DFT results

We ran PBE0-D3(BJ) on the gas-phase reaction InI3 → InI2 + I and found that its r(In-I), leaving ligand, reactant geometry is 2.639 Å, its Wiberg-Mayer bond order to the leaving group (total) is 1.05, its k_rel (relaxed force constant) of the bond undergoing dissociation is 155 N/m, its Bader charge of the leaving ligand in the reactant is -0.38 e and its electronic dissociation energy to unrelaxed fragments is 278 kJ/mol. When H atom loss from gaseous RuH2F2 to form RuHF2 is calculated with CCSD(T)//ωB97X-D3(BJ) (remark: not checked against measurements), the bond dissociation energy (BDE) at 0 K is 2.41 eV. When an O atom (bonded to 1 In, 1 Ga and 1 Zn; 2.86 Å from the defect) at an O vacancy (charge 0; the missing O was bonded to 2 In, 1 Ga and 1 Zn; nearest metals Ga at 1.6 Å, In at 1.9 Å, Zn at 2.0 Å, In at 2.3 Å and In at 3.6 Å) in melt-quenched amorphous InGaZnO4 (quench rate 270 K/ps) is calculated with LAK on r2SCAN geometries (remark: such values missed their lab check; a learned potential made the glass), the C_Q (e²qQ/h) of ¹⁷O is 2.49 MHz. When an Ru atom dissolved interstitially in amorphous GeSe2 (averaged over cells with only the lowest-energy site of each counted) is calculated with HSE06 on r2SCAN geometries (remark: not checked against measurements; a learned potential made the glass; the guest binds to a flaw of the glass in some cells; charge or spin leaves the guest in some cells; inside a band), the trap level Et − Ev (3+/2+) is -0.53 eV.